Simulation summary

When MnGe2F6 (C2/c) is calculated with r²SCAN+U, the abs(C_Q) for Ge is 92.7 MHz and the highest nuclear quadrupole resonance frequency of germanium is 15.1 MHz.
When CsBi(SO4)2 (R-3) is calculated with r²SCAN, the abs(C_Q) for Bi is 19.2 MHz, the highest nuclear quadrupole resonance frequency of bismuth is 3.20 MHz, the V_zz at the S nucleus is -2.95 ×10²¹ V/m², the EFG asymmetry (S) is 0.00, the abs(C_Q) for S is 4.96 MHz and the highest nuclear quadrupole resonance frequency of sulfur is 2.48 MHz.
When Bi1 Ce1 O1 S2 (P4/nmm, No. 129) is calculated with r²SCAN+rVV10, the abs(C_Q) for O is 0.284 MHz and the highest nuclear quadrupole resonance frequency of oxygen is 0.083 MHz.
When Sr2Pt8As (Amm2) is calculated with r²SCAN, the abs(C_Q) for As is 42.1 MHz and the highest nuclear quadrupole resonance frequency of arsenic is 23.1 MHz.
When C7H6ClNS (P2_1/c, No. 14) is calculated with r²SCAN+rVV10, the abs(C_Q) for S is 30.4 MHz, the highest nuclear quadrupole resonance frequency of sulfur is 17.0 MHz, the V_zz at the Cl nucleus is 34.6 ×10²¹ V/m², the EFG asymmetry (Cl) is 0.15, the abs(C_Q) for Cl is 68.4 MHz and the highest nuclear quadrupole resonance frequency of chlorine is 34.3 MHz.
We ran r²SCAN on Ba1 N4 Ni1 Zr2 (Cmcm, No. 63) and found that its abs(C_Q) for Ni is 10.4 MHz, its highest nuclear quadrupole resonance frequency of nickel is 5.44 MHz, its V_zz at the Zr nucleus is 2.81 ×10²¹ V/m², its EFG asymmetry (Zr) is 0.39, its abs(C_Q) for Zr is 12.0 MHz and its highest nuclear quadrupole resonance frequency of zirconium is 3.49 MHz.
When Am2 B2 Mg1 O6 (C2/m, No. 12) is calculated with r²SCAN, the abs(C_Q) for B is 2.54 MHz and the highest nuclear quadrupole resonance frequency of boron is 1.27 MHz.
When Ag6 Ga1 Sr2 Zn1 (C2/m, No. 12) is calculated with r²SCAN, the abs(C_Q) for Zn is 16.8 MHz, the highest nuclear quadrupole resonance frequency of zinc is 4.98 MHz, the V_zz at the Ga nucleus is 4.69 ×10²¹ V/m², the EFG asymmetry (Ga) is 0.45, the abs(C_Q) for Ga is 19.4 MHz and the highest nuclear quadrupole resonance frequency of gallium is 10.0 MHz.